We ran B2GP-PLYP-D3(BJ)//ωB97X-D3(BJ) on the gas-phase dissociative ionization e⁻ + SiH2(PMe3) → SiH2⁺ + PMe3 + 2 e⁻ (remark: not checked against measurements) and found that its thermodynamic threshold (T = 0 K) is 10.60 eV.

When a 3-atom Ag cluster on bare GaN(10-10) (unreacted with the surface) is calculated with DFT (PBEsol) (remark: the same calculation in r2SCAN+rVV10 missed its lab check), the energy of the heaped or upright form less the flat-lying form is 0.61 eV.

We ran HSE06 on r2SCAN+rVV10 geometries on polar orthorhombic (Pca21) HfO2 with Ba on 3.12% of the cation sites and compensating vacancies on 1.56% of the O sites ((111) film at +2% biaxial strain, one quasi-random Hf31BaO63 cell, uniform polarization reversal through the tetragonal structure) (remark: not checked against measurements; the tetragonal structure is no minimum here, so the path may pass by others) and found that its activation barrier for ferroelectric switching is 56.7 meV per formula unit.

We ran rev-vdW-DF2//r2SCAN+rVV10 on the reaction Al* + 3 F* + 2 Hacac(g) → AlF(acac)2(g) + 2 HF(g) at the added Al atom (originally bonded to 5 F) on α-AlF3(01-12) plus one AlF3 unit (cell area 1.92 nm²) (remark: r2SCAN+rVV10 missed its lab check on which materials etch) and found that its ΔE_rxn per atom removed (overall reaction) is 1.99 eV.

When the NH3-assisted Si(NH2)2(OH)-NHSiH3 + H2O reaction (aqueous Si–N cleavage, silicon nitride cluster model) (3 extra explicit H2O, [etchant] = 1 M, associative pathway) is calculated with ωB97M-V/SMD//B3LYP-D4 (remark: this method missed its lab check), the ΔE_elec of the reactant complex vs. separated reactants is -37.6 kJ/mol, the electronic energy of the first transition state (Si–O bond formation with hydrogen transfer) with respect to the isolated reactants is -13.3 kJ/mol, the relative electronic energy of the first intermediate (adduct, separated reactants = 0) is -28.9 kJ/mol, the Eel(TS2, H transfer) − Eel(separated reactants) is -19.8 kJ/mol, the electronic energy of the adduct intermediate IM2 with respect to the separated reactants is -75.0 kJ/mol and the third-step (H transfer) transition-state electronic energy relative to the reactants at infinite separation is -27.1 kJ/mol.

When the Σ37 (43-70) twin boundary in WC-type TaN is calculated with r2SCAN meta-GGA (remark: not checked against measurements), the work of separation W_sep to relaxed, clean crystal surfaces is 4.49 J m⁻² and the ideal brittle fracture energy of the perfect lattice on the GB planes is 6.69 J m⁻².

When a C atom (bonded to 3 H, and to 3 Ru of the surface) of intact adsorbed CH3 on Ru(0001) slab with an ordered (2×2) overlayer of O adatoms in threefold hcp positions (¼ monolayer) (coverage = 0.99/nm2) is calculated with r2SCAN+rVV10, the shortest C–H bond is 1.10 Å, the largest bonded C–H distance is 1.14 Å, the shortest C–Ru_surf bond distance is 2.29 Å, the max. C-Ru bond length (adsorbate-substrate) is 2.34 Å and the height relative to the topmost heavy atom of the surface before adsorption is 0.6 Å.

When a Ga atom (neighbours O at 1.79, 1.82, 1.94 and 2.06 Å; nearest metal Ga at 2.90 Å; 2.28 Å from the defect) at an O vacancy (charge +2; the missing O was bonded to 2 Ga and 1 Zn; nearest metals Zn at 1.6 Å, Ga at 2.3 Å, Ga at 2.3 Å, Ga at 2.6 Å and Ga at 3.2 Å) in amorphous InGaZnO4 (a-InGaZnO4) is calculated with LAK ΔSCF on r2SCAN geometries (remark: not checked against measurements; a learned potential made the glass; without the cell's charged background, about 0.2 eV higher per unit of positive charge), the Ga 2p core-level shift (CLS) from the mean Ga binding energy in the pristine film is 0.81 eV.

We ran scalar-relativistic CCSD(T) on the isolated neutral Kr–Ag diatomic system (most stable electronic state found, E = 0 for the dissociated atoms) (remark: not checked against measurements) and found that its interaction energy at a separation of 0.45 Å is 3455.7 eV, its interaction energy at a separation of 0.5 Å is 2481.1 eV, its interaction energy at a separation of 0.7 Å is 840.1 eV, its interaction energy at a separation of 0.8 Å is 517.8 eV, its interaction energy at a separation of 0.9 Å is 316.9 eV and its interaction energy at a separation of 1 Å is 195.8 eV.

We ran B3LYP-D4/C-PCM on the first intermediate in the aqueous cleavage of the Si-Si bond of Si(SiH3)(CH3)(OH)-SiH3 (a cluster model of silicon with carbon) by F⁻ (3 further explicit waters, etchant at 1 mol/L, associative path; at this point: adduct) and found that its Si–Si(leaving group) distance is 2.358 Å, its silicon–fluorine distance in the new bond is 1.847 Å and its angle between the newly bound group and the leaving group at the reaction center is 85 deg.

We ran r2SCAN+rVV10//rev-vdW-DF2 on scission of CH3CHCH* into CH2CHCH* and H* on Si-terminated MnP-type RhSi(011) (cell axes ordered b < a < c) (remark: not checked against measurements) and found that its energy of reaction with all species adsorbed separately is -0.20 eV.

We ran DFT (PBEsol) on the tungsten nickel phosphide W2NiP3 (C2/m) (r2SCAN-optimized geometry with lattice parameters b < c < a) and found that its mean Fermi velocity vF is 3.45 ×10⁵ m/s.

We ran r2SCAN+rVV10 on one W adatom on free-standing monolayer 1H-MoS2 with a 21.8° pentagon-heptagon tilt boundary containing S-S bonds (at its adsorption site) (remark: this method missed its lab check) and found that its vertical distance from the sheet midplane is 0.00 Å.

When the initial complex of SiH2I2 with Al(C2H5)3 on the gas-phase ligand-exchange pathway to SiHI2CH2CH3 + AlH(C2H5)2 (singlet state) is calculated with PW6B95-D3(BJ)//ωB97X-D3(BJ) (remark: not checked against measurements), the ΔH(298 K) relative to separated reactants is -37.0 kJ/mol.

We ran RPBE ΔSCF on r2SCAN+rVV10 geometries on a surface Ru atom (bonded to 6 Al and 4 Ru, and to 2 C of the adsorbate; 0.2 Å above the adsorbate-free surface's top heavy atom; one of 2 alike) beside intact adsorbed CpH on clean (110) surface of RuAl (coverage = 1.00/nm2) (remark: its lab check passed, but had no case like this; its calibration, in a metal, may not carry over) and found that its Ru 3d5/2 core-level binding energy relative to EF (calibrated against one experimental peak) is 278.99 eV.

We ran r2SCAN+rVV10 on gaseous InF2I and found that its dimerisation energy per dimer, negative if bound is -2.15 eV.

We ran r2SCAN+rVV10 on MoF6 adsorbed on (2×1)-O/W(110) with 1/2 ML of O at 3-fold sites (supercell area of 1.13 nm²) (remark: includes a rearrangement of the surface) and found that its dipole moment change per cell upon adsorption (positive end outward = positive) is -0.64 e Å, its Δφ on adsorption is 0.99 eV, its vibrational zero-point term in the adsorption energy is 0.01 eV and its molar entropy of adsorption (harmonic) at 250 °C and 1 bar is -173 J/(mol K).

We ran r2SCAN on r2SCAN+rVV10 geometries on an N atom (in C7H12HfNS; bonded to 2 C and Hf) of the adsorbed product of the step O-Hf(C5H5)(NMe2)2* + H2S → O-Hf(C5H5)(NMe2)(SH)* + HNMe2 (earlier: HfCp(NMe2)3 binds at O-H and loses NMe2 as HNMe2) on (101) surface of α-cristobalite SiO2 with a single-silanol density of 4.9 nm⁻² (coverage = 0.61/nm2) (remark: the product may have lower forms) and found that its net Bader charge of the nitrogen atom in the ground state is -1.31 e, its N Bader charge (core-hole state, incl. hole charge) is -1.20 e and its Bader electrons gained by the adsorbate upon core-hole creation (overestimates the charge transfer) is 0.11.

We ran optB86b-vdW on r2SCAN geometries on interstitial Co diffusion in nickel monosilicide (NiSi) (Pnma) (lattice parameters b < a < c) (remark: not checked against measurements) and found that its activation energy for migration within the (100) plane is 2.33 eV, its migration barrier in all three dimensions is 2.60 eV, its solution energy at the highest saddle point, relative to bulk Co is 2.81 eV, its true interstitial energy above the ground-state configuration on a host lattice site is 0.30 eV and its diffusion barrier between interstitial sites, excluding paths that rest on a host atom's site is 2.46 eV.

When a surface O atom (bonded to Zr, and to Hf of the adsorbate; accepting an H bond from O; 0.4 Å above the adsorbate-free surface's top heavy atom) beside the adsorbed product of the step O-H* + Hf(NEtMe)4 → O-Hf(NEtMe)3* + HNEtMe on hydroxylated monoclinic ZrO2 (-111) facet with 4.5 μ-OH groups per nm² (coverage = 0.75/nm2) is calculated with PBEsol ΔSCF on r2SCAN+rVV10 geometries (remark: its lab check passed, but had no case like this; the product may have lower forms), the EB(O 1s) (adsorbate-free surface E_vac = 0, calibrated to one experimental line) is 534.58 eV and the O 1s binding energy shift relative to the substrate peak is -0.25 eV.

We ran ωB97M-V/SMD//B3LYP-D4 on the third intermediate in the aqueous cleavage of the Si-O bond of SiF3-OSiF3 (a cluster model of SiO2) by HF2⁻ (3 further explicit waters, etchant at 1 mol/L, associative path; at this point: adduct) and found that its Si-O Wiberg bond order (bond to the leaving group) is 0.63, its charge of the central Si in Knizia's intrinsic atomic orbital scheme is 2.07 e and its IAO partial charge of the leaving oxygen atom is -1.02 e.

When the reaction Si-Si + H2 → Si-H + H-Si of one molecule with one Si-Si bond in a-Si:H with 10 at.% H (H12Si108 model) (representative site, bond length 2.44 Å, first shell of attacked Si: 4 Si, first shell of leaving Si: 4 Si at 99°, 107°, 132° to the bond) is calculated with PBE0-D3(BJ) on r2SCAN+rVV10 geometries (remark: a learned potential made the glass; the highest of 4 saddles), the computed transition-state band gap at Γ is 1.62 eV.

We ran HSE06 on r2SCAN+rVV10 geometries on Hf0.5Zr0.5O2 (Pca2₁) doped with Te at 3.12% of the cation sublattice (stress-free, one Zr16Hf15TeO64 SQS, most favourable unconstrained ferroelectric reversal path identified in a cell of 32 f.u.) and found that its computed band gap (at the transition state) is 4.47 eV.

When the gas-phase ion-pair formation e⁻ + NbCl4(NHMe) → NbCl4⁻ + NHMe⁺ (rearranged) + e⁻ is calculated with r2SCAN-D4//ωB97X-D3(BJ) (remark: not checked against measurements), the thermodynamic threshold (T = 0 K) is 6.38 eV.